DFT results

YTiSbO<sub>6</sub> (P-31c) by r2SCAN => isochoric specific heat at 298 K 0.471 J/(g K)